compound, symmetry, system, functional, remark, result
zinc blende ZnS, F-43m, "Hᵢ-v_Zn, lowest formation energy configuration for each q", r²SCAN, not checked against measurements, "charge-state -1 relaxation volume, Fermi level pinned to the valence band edge -5.0 Å³; ΔV_rel (q = -1, EF = EC) -14.4 Å³; dΔE_f/dε for (001) in-plane biaxial strain (positive in tension), q = -1, εF = 0 at the VBM 20 meV/%; dE_f/dε for uniaxial stress ∥ [110] (ε > 0 in tension, q = -1, EF = E_VBM, min. over orientations) 3 meV/%; max ∂E_form/∂ε for [110] uniaxial stress, tension positive, maximum taken over orientations, charge state q = -1, εF = VBM 17 meV/%"
AlN, -, "Ge_N center, lowest formation energy configuration for each q", r²SCAN, not checked against measurements, "charge-state -1 relaxation volume, Fermi level pinned to the valence band edge 20.0 Å³; ΔV_rel (q = -1, EF = EC) 13.3 Å³; dΔE_f/dε for (001) in-plane biaxial strain (positive in tension), q = -1, εF = 0 at the VBM -519 meV/%; strain sensitivity of the charged-state formation energy at the VBM, q = -1, uniaxial tensile stress along [100], signed per unit tensile strain -185 meV/%"
monoclinic HfO2, P21/c, "F on O's site next to a vacancy of O, in its lowest form at each charge", HSE, the pair may not be bound; not checked against measurements, "charge-state +3 relaxation volume, Fermi level pinned to the valence band edge 1.6 Å³; ΔV_rel (q = +3, EF = EC) 1.8 Å³; dΔE_f/dε for (001) in-plane biaxial strain (positive in tension), q = +3, εF = 0 at the VBM 36 meV/%; strain sensitivity of the charged-state formation energy at the VBM, q = +3, uniaxial tensile stress along [100], signed per unit tensile strain 80 meV/%"
4H-SiC, P63mc, "F on C's site next to interstitial F, in its lowest form at each charge", DD-r2SCAN, not checked against measurements, "charge-state +1 relaxation volume, Fermi level pinned to the valence band edge 10.8 Å³; ΔV_rel (q = +1, EF = EC) 11.3 Å³; dΔE_f/dε for (001) in-plane biaxial strain (positive in tension), q = +1, εF = 0 at the VBM -325 meV/%; dE_f/dε for uniaxial stress ∥ [100] (ε > 0 in tension, q = +1, EF = E_VBM, min. over orientations) -154 meV/%; max ∂E_form/∂ε for [100] uniaxial stress, tension positive, maximum taken over orientations, charge state q = +1, εF = VBM -82 meV/%"
theta-CuAl2, I4/mcm, Ir on Al's site, GGA-PBEsol, not checked against measurements, "defect relaxation volume -5.6 Å³; dE_f/dε for biaxial strain in the (001) plane, tension positive -31 meV/%; formation energy change per unit tensile strain under [100] uniaxial stress -10 meV/%"
Cu, -, Ir_Cu center, GGA-PBEsol, this method missed its lab check, "defect relaxation volume 3.7 Å³; dE_f/dε for biaxial strain in the (111) plane, tension positive -50 meV/%; formation energy change per unit tensile strain under [100] uniaxial stress -7 meV/%"
Al, -, Ir_Al center, GGA-PBEsol, this method missed its lab check, "defect relaxation volume -10.1 Å³; dE_f/dε for biaxial strain in the (111) plane, tension positive 58 meV/%; formation energy change per unit tensile strain under [100] uniaxial stress 15 meV/%"
Ta, Im-3m, "Mn on Ta's site next to a vacancy of Ta, in the lowest form on its migration path", GGA-PBEsol, this method missed its lab check, defect relaxation volume -15.5 Å³
InGaZnO4, P2/m, "interstitial Pt, with its cations ordered, in the lowest form on its migration path", GGA-PBEsol, a rival form or path lies close; not checked against measurements, "charge-state +2 relaxation volume, Fermi level pinned to the valence band edge 24.8 Å³; ΔV_rel (q = +2, EF = EC) 31.5 Å³"
baddeleyite (ZrO₂), -, "v_Zr-Cl_O, lowest formation energy configuration for each q", HSE, not checked against measurements, "charge-state -1 relaxation volume, Fermi level pinned to the valence band edge 1.8 Å³; ΔV_rel (q = -1, EF = EC) 2.4 Å³; dΔE_f/dε for (001) in-plane biaxial strain (positive in tension), q = -1, εF = 0 at the VBM -123 meV/%; strain sensitivity of the charged-state formation energy at the VBM, q = -1, uniaxial tensile stress along [100], signed per unit tensile strain -15 meV/%"
Au, -, Cd_Au center, r²SCAN, the same calculation in PBEsol missed its lab check, "defect relaxation volume 1.8 Å³; dE_f/dε for biaxial strain in the (111) plane, tension positive -9 meV/%; formation energy change per unit tensile strain under [100] uniaxial stress -1 meV/%"
L12 Al₃Sc, -, Li_Al center, GGA-PBEsol, not checked against measurements, "defect relaxation volume 1.5 Å³; biaxial strain coefficient of the defect formation energy ((001) plane, tensile positive), lowest value over all orientations -16 meV/%; maximum dE_f/dε over defect orientations for biaxial tensile strain in the (001) plane -8 meV/%; dE_f/dε for uniaxial stress ∥ [100] (ε > 0 in tension, min. over orientations) -10 meV/%; highest slope of formation energy vs. tensile strain among defect orientations, uniaxial stress along [100] -3 meV/%"
diamond cubic Si, Fd-3m, "As on Si's site next to Zn on Si's site, in its lowest form at each charge", r²SCAN, -, "charge-state -1 relaxation volume, Fermi level pinned to the valence band edge 3.2 Å³; ΔV_rel (q = -1, EF = EC) 6.0 Å³; dΔE_f/dε for (001) in-plane biaxial strain (positive in tension), q = -1, εF = 0 at the VBM -24 meV/%; dE_f/dε for uniaxial stress ∥ [110] (ε > 0 in tension, q = -1, EF = E_VBM, min. over orientations) -13 meV/%; max ∂E_form/∂ε for [110] uniaxial stress, tension positive, maximum taken over orientations, charge state q = -1, εF = VBM -10 meV/%"
Ir, -, "v_Ir-Ru_Ir, lowest-energy structure on the migration pathway", RPBE, a rival form or path lies close; the same calculation in PBEsol missed its lab check, defect relaxation volume -6.2 Å³
Nb, Im-3m, Clᵢ center, r²SCAN, -, relaxation volume in a 216-site supercell 19.8 Å³; distance from the point-defect atom to the closest niobium atom 2.27 Å; Bader charge of the Cl defect atom -1.25 e
rutile SnO2, P42/mnm, "Ga on Sn's site next to a vacancy of O, in its lowest form at each charge", HSE, not checked against measurements, "charge-state +2 relaxation volume, Fermi level pinned to the valence band edge -1.8 Å³; ΔV_rel (q = +2, EF = EC) 15.9 Å³"
Ge, Fd-3m, "Ti_Ge at the ISF on the (111) plane, charge state 0", r2SCAN (VASP), -, ΔV_rel at a site remote from the fault plane 7.1 Å³
β-Si₃N₄, P6₃/m, "v_N-Mg_Si, lowest formation energy configuration for each q", DD-r2SCAN, not checked against measurements, "charge-state +1 relaxation volume, Fermi level pinned to the valence band edge 10.6 Å³; ΔV_rel (q = +1, EF = EC) 12.8 Å³; dΔE_f/dε for (001) in-plane biaxial strain (positive in tension), q = +1, εF = 0 at the VBM -338 meV/%; dE_f/dε for uniaxial stress ∥ [100] (ε > 0 in tension, q = +1, EF = E_VBM, min. over orientations) -136 meV/%; max ∂E_form/∂ε for [100] uniaxial stress, tension positive, maximum taken over orientations, charge state q = +1, εF = VBM -31 meV/%"
zinc-blende GaAs, F-43m, "interstitial O, in its lowest form at each charge", r²SCAN, -, "charge-state -2 relaxation volume, Fermi level pinned to the valence band edge 7.7 Å³; ΔV_rel (q = -2, EF = EC) -27.8 Å³; dΔE_f/dε for (001) in-plane biaxial strain (positive in tension), q = -2, εF = 0 at the VBM -40 meV/%; strain sensitivity of the charged-state formation energy at the VBM, q = -2, uniaxial tensile stress along [110], signed per unit tensile strain -20 meV/%"
cubic In₂O₃, -, "Fᵢ center, lowest formation energy configuration for each q", r²SCAN, not checked against measurements, "charge-state -1 relaxation volume, Fermi level pinned to the valence band edge 6.4 Å³; ΔV_rel (q = -1, EF = EC) 1.0 Å³; dΔE_f/dε for (001) in-plane biaxial strain (positive in tension), q = -1, εF = 0 at the VBM -68 meV/%; dE_f/dε for uniaxial stress ∥ [110] (ε > 0 in tension, q = -1, EF = E_VBM, min. over orientations) -40 meV/%; max ∂E_form/∂ε for [110] uniaxial stress, tension positive, maximum taken over orientations, charge state q = -1, εF = VBM -6 meV/%"
Al₈Mo₃, C2/m, "Mo_Al center, Wyckoff multiplicity 4, site symmetry m, lowest such form found, β = 101°", r²SCAN, -, relaxation volume in a 99-site supercell 1.4 Å³
B2 RuAl, Pm-3m, Ge_Ru center, r²SCAN, not checked against measurements, "defect relaxation volume 3.3 Å³; dE_f/dε for biaxial strain in the (001) plane, tension positive -49 meV/%; formation energy change per unit tensile strain under [100] uniaxial stress -17 meV/%"
MgO, Fm-3m, "Sc on Mg's site, in its lowest form at each charge", DD-r2SCAN, not checked against measurements, relaxation volume of the defect with charge 0 6.6 Å³
GaN, -, "v_N center, lowest formation energy configuration for each q", HSE, not checked against measurements, "relaxation volume of the defect with charge 0 -1.5 Å³; rate of change of formation energy with (001) in-plane biaxial tensile strain at charge 0 49 meV/%; strain sensitivity of the defect formation energy under [100] uniaxial tensile stress, signed minimum over orientations (q = 0) -7 meV/%; strain derivative of the defect formation energy for uniaxial stress along [100] (tensile strain positive), charge state 0, maximum over defect orientations 63 meV/%"
Al3Nb, I4/mmm, "Cl incorporated on the Al sublattice, Al on 2b sites, Al3Ti prototype (D0_22)", r²SCAN, -, relaxation volume in a 256-site supercell 3.5 Å³; distance from the point-defect atom to the closest niobium atom 2.68 Å; Bader charge of the Cl defect atom -0.92 e
α-Al₂O₃, -, "Ir_Al center, lowest formation energy configuration for each q", DD-r2SCAN, not checked against measurements, "relaxation volume of the defect with charge 0 6.8 Å³; rate of change of formation energy with (001) in-plane biaxial tensile strain at charge 0 -189 meV/%; strain derivative of the defect formation energy under uniaxial tension along [100], charge state 0 -67 meV/%"
α-Ti, P63/mmc, Mn on Ti's site, r²SCAN, the same calculation in PBEsol missed its lab check, "defect relaxation volume -2.5 Å³; dE_f/dε for biaxial strain in the (001) plane, tension positive 28 meV/%; formation energy change per unit tensile strain under [100] uniaxial stress 9 meV/%"
Pt₂Si, I4/mmm, "Siᵢ center, most favourable hollow-site position identified, excluding dumbbell configurations", r²SCAN, -, relaxation volume in a 96-site supercell 11.9 Å³; Q_Bader(Si_i) 1.44 e
ZnO, -, "Mgᵢ center, lowest-energy structure on the migration pathway", GGA-PBEsol, a rival form or path lies close; not checked against measurements, "charge-state +2 relaxation volume, Fermi level pinned to the valence band edge 12.4 Å³; ΔV_rel (q = +2, EF = EC) 15.5 Å³"
beta-Ga₂O₃, -, "v_O-v_O, lowest formation energy configuration for each q", HSE, not checked against measurements, "relaxation volume of the defect with charge 0 -4.9 Å³; rate of change of formation energy with (001) in-plane biaxial tensile strain at charge 0 171 meV/%; strain derivative of the defect formation energy under uniaxial tension along [100], charge state 0 -85 meV/%"
tetragonal MoSi₂, -, S_Si center, r²SCAN, not checked against measurements, "defect relaxation volume 1.0 Å³; dE_f/dε for biaxial strain in the (001) plane, tension positive -69 meV/%; formation energy change per unit tensile strain under [100] uniaxial stress -26 meV/%"
AlAs, -, "Pᵢ center, lowest-energy structure on the migration pathway", GGA-PBEsol, a rival form or path lies close; not checked against measurements, "charge-state +1 relaxation volume, Fermi level pinned to the valence band edge 19.7 Å³; ΔV_rel (q = +1, EF = EC) 16.0 Å³"